| Formula | System | Functional | Remark | Dopant segregation energy referenced to the mid-film site, negative when segregation is favored [eV per Sc] |
|---|---|---|---|---|
| substrate-free ZrO2 film 6 cation layers thick, cut parallel to the (101) plane of the tetragonal P42/nmc crystal | orientation given for a 3.6 × 3.6 × 5.2 Å bulk cell, uncapped, scandium doping in the second cation plane, 2 Sc in place of Zr with 1 oxygen vacancy per 45 Å² cell | r2SCAN+rVV10 | this method missed its lab check; the doped film is only metastable; the doped film is only metastable with the dopants in the middle; includes a rearrangement of a face with the dopants in the middle | -0.475 |